Formula & Space group & Case & Functional & Remark & Result \\
\hline
monoclinic HfO2 & P21/c & N on O's site next to Zr on Hf's site, charge +2, spin 1/2, on the O site with 3 Hf at a mean 2.08 Å, about C1 symmetry, nucleus: Hf with 7 O at 2.06 to 2.28 Å, 3.09 Å from the atom with the most spin & HSE & the isotropic part lacks core polarization & ¹⁷⁷Hf Fermi contact hyperfine interaction 17.0 MHz; axial part (A∥ − A_iso)/2 of the ¹⁷⁷Hf hyperfine tensor 1.58 MHz \\
silylated SiO2 (α-cristobalite, (101) face) with 2.4 –OSi(CH₃)₃ and 2.4 residual OH per nm² & - & surface C atom (bonded to 3 H, and to C of the adsorbate; 1.3 Å below the adsorbate-free surface's top heavy atom) beside reacted trifluoroacetylacetone (enol) (turned into C6H8F3O2 (with CH3 from the slab, on Si)), coverage 0.61 per nm² & r²SCAN on r²SCAN+rVV10 geometries & one of several forms of this termination; other products may be lower & initial-state Bader charge of C (no core hole) -0.01 e; Bader charge of C with the core hole (hole charge included) -1.11 e \\